DFT results

monoclinic Ti<sub>2</sub>V<sub>2</sub>C<sub>3</sub>(3 1 -1) in C2/m by PET-MAD -> adsorption energy of intact CO from a machine-learned potential, with geometries optimized by the same potential -2.10 eV